| compound | case | method | remark | ²⁹Si Fermi contact term [MHz] | ²⁹Si dipolar hyperfine coupling T (A∥ = a_iso + 2T) [MHz] |
|---|---|---|---|---|---|
| Si | N on a lattice site (NSi), charge 0, spin 1/2, about C3v symmetry, nucleus: Si with 4 Si at 2.35 Å, 3.73 Å from the atom with the most spin, mean of 3 alike | DD-PBE0 on HSE06 geometries | the isotropic part lacks core polarization | -30.1 | -3.86 |